Compound & System & Method & Remark & Segregation energy from substitutional solution in bulk ruthenium (negative when the solute is bound) [eV] \\
\hline
In at the [1-210](10-11) STGB in hcp Ru (tilt axis [1-210], boundary plane (10-11)) & substituting for Ru 1.9 Å from the boundary plane, one solute atom per 0.66 nm² & r2SCAN & this method missed its lab check & -0.18 \\
Co at the coincidence interface between Ru(0001) and β-Si$_{3}$N$_{4}$(0001) & substituting for Ru 1.1 Å from the interface plane, one solute atom per 1.58 nm², matched at 25:3 surface cells, rotated by 30°, Si3N4 strained by 2.6% and 2.6% & r2SCAN & not checked against measurements; an idealized interface, with no sites tried inside the Si3N4 & -0.44 \\